Calculated properties

## ordered Cd0.5Zn0.5S, slab model of the (110) surface, thickness ≈ 10 Å, indexed as {21-30} in the underlying hexagonal cell, Se substituted for the outermost S
r²SCAN results
theoretical smallest direct gap: 1.895 eV

## CdHgTe2 in I-42d, (110) surface, 9.2 Å film
HISS results
theoretical smallest direct gap: 1.936 eV

## BeP2 in P21/c, (001) surface, 6.9 Å film
HSEsol results
theoretical smallest direct gap: 2.062 eV

## InAgSeTe (11-20) surface in No. 160, 8.9 Å thick
HSE06 results
theoretical smallest direct gap: 1.039 eV

## ordered Hg0.5Zn0.5Te in No. 122
HSE06 results
theoretical smallest direct gap: 0.954 eV

## ZnCd2Te3 (010) surface in No. 9, 6.7 Å thick
r²SCAN results
theoretical smallest direct gap: 2.000 eV

## ordered GaP0.2As0.6Sb0.2 (010) surface in No. 44, 4.0 Å thick
r²SCAN results
theoretical smallest direct gap: 1.256 eV

## SnZrS3Se in No. 31, atomically thin sheet, 2-layer slab
r2SCAN+D3(BJ)-ATM results
theoretical smallest direct gap: 1.088 eV

## GaIrBaO6 (11-20) surface in No. 149, 10.4 Å thick
HSE06 results
theoretical smallest direct gap: 1.012 eV

## ordered In0.6Al0.4P0.6Sb0.4 in No. 8
vdW-DF2 results
theoretical smallest direct gap: 0.334 eV

## NbRbCl6 (11-20) surface in No. 166, 9.6 Å thick
HSE06 results
theoretical smallest direct gap: 3.451 eV

## ordered In0.2Ga0.8P0.2As0.8 (100) surface in No. 44, 8.1 Å thick
r²SCAN results
theoretical smallest direct gap: 1.366 eV